DFT results

zincblende silicon carbide, Ir atom occupying a Si lattice site, M_tot = 0 μ_B at q = +1, M_tot = 1 μ_B at q = 0 | HSE06 (remark: such barriers missed their lab check, and real ones can be far lower) | activation barrier for capture of an electron at charge +1, Marcus model 0.01 eV | classical hole capture barrier at charge 0 from the configuration coordinate diagram 2.32 eV | Marcus barrier for hole capture in charge state 0 2.05 eV
diamond cubic silicon (space group Fd-3m, no. 227), In–Zn complex (In(Si)–Zn(Si)), M_tot = 1 μ_B at q = 0, M_tot = 0 μ_B at q = -1 | r²SCAN (remark: other motions may carry the capture; depends on the cell's size; such barriers missed their lab check, and real ones can be far lower) | Marcus barrier for hole capture in charge state -1 0.35 eV
monoclinic ZrO2 (space group P21/c), Pd on Zr's site, net spin 1 μB at charge -1 and 0 μB at charge -2, in a metastable form at charge -1 | HISS (remark: the carrier changes its orbital on the way; the host also self-traps holes; such barriers missed their lab check, and real ones can be far lower) | Marcus barrier for hole capture in charge state -2 0.22 eV
w-aluminum nitride, Hf–vacancy complex (Hf(Al)–V(N)), M_tot = 0 μ_B at q = +2, M_tot = 1 μ_B at q = +1 | DD-r2SCAN (remark: the pair isn't bound at some charges; such barriers missed their lab check, and real ones can be far lower) | activation barrier for capture of an electron at charge +2, Marcus model 2.21 eV | classical hole capture barrier at charge +1 from the configuration coordinate diagram 2.46 eV | Marcus barrier for hole capture in charge state +1 2.11 eV
β-gallium oxide (space group C2/m, no. 12), Au atom occupying a Ga lattice site, gallium site having 6 oxygen neighbours, mean distance 2.00 Å, excess of spin-up over spin-down worth 1 μB at charge +1 and 0 μB at charge 0 | HISS (remark: such barriers missed their lab check, and real ones can be far lower) | activation barrier for capture of an electron at charge +1, Marcus model 0.56 eV